Calculations on substitutional Pt adjacent to substitutional Sb in c-Si (charge 0, spin 1/2, about Cs symmetry, nucleus: Pt with 3 Si at 2.30 to 2.33 Å and 1 Sb at 2.55 Å, part of the defect and with the most spin) with HSE (remark: transition-metal guests' couplings missed their lab check; much of the isotropic part may be the PAW potential's error; the orbital term is left out, and may be large) yield an isotropic ¹⁹⁵Pt hyperfine coupling a of -313 MHz.